Compound  Symmetry  Method  Remark  Computed energy band gap [eV]
monoclinic Ti₄Sc₂O₉  No. 9  HSE06  -  2.11
rhombohedral AgPtMgSr  No. 160  r2SCAN  -  0.00
monoclinic C₆H₄CuN₄O₂  No. 14  r²SCAN+rVV10  -  1.30
tetragonal RuCrCaP₂  No. 119  HSE06  -  0.00
hexagonal TmDyH₂Cl₄  No. 187  HSE06  4f levels left out  5.40
cubic RuSrBa₂O₆  No. 225  HSE06  -  1.01
zincblende CrN  -  r2SCAN  -  0.00
SrPr2Se4  I-42d  r²SCAN+rVV10  4f levels left out  2.10